Computed values

Formula, System, Theory, Remark, Result
bare Co(0001), "reaction C6H17N2Si* → CH2* + C5H15N2Si* at a full inhibitor layer of bis(dimethylamino)dimethylsilane (bound by SiMe2(NMe2)2 → SiC6H17N2* + ½ H2; 0.7 per nm²), 1.47 nm² cell", rev-vdW-DF2//r2SCAN+rVV10, r2SCAN+rVV10 missed its lab check on layers' densities and losses; the products may lie far above their lowest places, reaction energy with products adsorbed -0.12 eV
bare Ru(0001), "reaction [C6H5N]H* + Rh(acac)3 → [C6H5N]Rh(acac)2* + Hacac (Rh(acac)3 = tris(acetylacetonato)rhodium) at a full inhibitor layer of aniline (bound by aniline → C6H6N* + ½ H2; 1.9 per nm²), 1.57 nm² cell", rev-vdW-DF2//r2SCAN+rVV10, not checked against measurements, "final-state energy with products adsorbed, relative to reactants at infinite separation 0.21 eV; E(separated products) − E(separated reactants) 0.71 eV"
amorphous HfO₂ surface bearing 6.7 OH groups per nm², "reaction [CH3S]* + HfCl4 → Cl* + [CH3S]HfCl3 at a full inhibitor layer of methanethiol (bound by MeSH + OH* → CH3S* + H2O; 3.3 per nm²), less one molecule per cell,, 1.19 nm² cell", optB88-vdW//r2SCAN+rVV10, not checked against measurements; in the adsorbed product the ligand only bridges to the surface; one patch of a glass that a learned potential made, "final-state energy with products adsorbed, relative to reactants at infinite separation -1.41 eV"
"NH₂/OH/NH-terminated amorphous Si₂N₂O (1.7, 3.4 and 3.4 groups/nm², respectively)", "reaction O-H* + Ru(dmbd)(CO)3 → O-Ru(CO)3(dmbd·H)* (Ru(dmbd)(CO)3 = tricarbonyl(2,3-dimethylbutadiene)ruthenium), 1.18 nm² cell", optB88-vdW//r2SCAN+rVV10, not checked against measurements; its edge-sharing tetrahedra may be unusually reactive; one patch of a glass that a learned potential made; the slab has a lower form, "reaction energy with the products still adsorbed and the surface annealed, referenced to the separated reactants -0.55 eV"
clean TiN(100), "reaction Ru(tmm)(CO)3 → Ru(tmm)(CO)2* + CO* (Ru(tmm)(CO)3 = tricarbonyl(trimethylenemethane)ruthenium) at a full inhibitor layer of pentanenitrile (bound by BuCN → C5H8N* + ½ H2; 2.8 per nm²), 1.78 nm² cell", r2SCAN+rVV10, not checked against measurements, "final-state energy with products adsorbed, relative to reactants at infinite separation -0.27 eV"
amorphous Al₂O₃ surface bearing 7.2 OH groups per nm², "reaction O-H* + MoCl5 → O-MoCl4* + HCl at a full inhibitor layer of (dimethylamino)dimethyl(3,3,3-trifluoropropyl)silane (bound by SiMe2(C2H4CF3)(NMe2) + H* → SiC5H10F3* + C2H7N; 1.8 per nm²), 1.11 nm² cell", optB88-vdW//r2SCAN+rVV10, not checked against measurements; one patch of a glass that a learned potential made; the slab has a lower form, "final-state energy with products adsorbed, relative to reactants at infinite separation -0.75 eV; E(separated products) − E(separated reactants) -0.30 eV"
"disordered RuO2 layer on Ru(0001), with 3.8 OH per nm² (a model of ruthenium's native oxide)", "reaction HfCp2Cl2 → Hf(C5H5)2Cl* + Cl* (HfCp2Cl2 = dichlorobis(cyclopentadienyl)hafnium), 1.57 nm² cell", optB88-vdW//r2SCAN+rVV10, not checked against measurements; its electronic state is in doubt; one patch of a glass that a learned potential made, "final-state energy with products adsorbed, relative to reactants at infinite separation -1.57 eV"
(101) surface of α-cristobalite SiO₂ with 4.9 Si–H bonds per nm², "reaction Ru(PhEt)(Et-chd) → Ru(PhEt)* + Et-chd (with further changes of bonds; Ru(PhEt)(Et-chd) = (1-ethyl-1,4-cyclohexadiene)(ethylbenzene)ruthenium), 1.63 nm² cell", HSE06-D3(BJ)//r2SCAN+rVV10, not checked against measurements; other bonds change too, E(separated products) − E(separated reactants) 0.90 eV
"hydroxylated monoclinic ZrO2(-111), with 4.5 bridging OH per nm²", "reaction C2H5O* + H2O → EtOH + OH* at a full inhibitor layer of ethanol (bound by EtOH + OH* → C2H5O* + H2O; 4.5 per nm²), 1.33 nm² cell", rev-vdW-DF2//r2SCAN+rVV10, r2SCAN+rVV10 missed its lab check on layers' densities and losses; other bonds change too, E(separated products) − E(separated reactants) 0.26 eV; gaseous product desorption energy 0.55 eV
bare Mo(110), "reaction [C6H12BO2]* + MoO2Cl2 → Cl* + [C6H12BO2]MoO2Cl* at a full inhibitor layer of pinacolborane (bound by HBpin → BC6H12O2* + ½ H2; 2.6 per nm²), 1.54 nm² cell", rev-vdW-DF2//r2SCAN+rVV10, not checked against measurements, "final-state energy with products adsorbed, relative to reactants at infinite separation -3.53 eV"
pristine Cu(111), "reaction Rh(acac)3 → Rh(acac)2* + acac* (Rh(acac)3 = tris(acetylacetonato)rhodium), 1.48 nm² cell", rev-vdW-DF2//r2SCAN+rVV10, not checked against measurements, "reaction energy with the products still adsorbed and the surface annealed, referenced to the separated reactants -1.57 eV"
"Si₀.₅Ge₀.₅(100) terminated with OH on the Si atom and H on the Ge atom of every dimer, on alternate sides of the row", "reaction O-H* + HfCl4 → O-HfCl3* + HCl, 1.22 nm² cell", ωB97M-V//r2SCAN+rVV10, not checked against measurements; one random arrangement of the alloy, "final-state energy with products adsorbed, relative to reactants at infinite separation -0.88 eV; E(separated products) − E(separated reactants) -0.45 eV; gaseous product desorption energy 0.44 eV"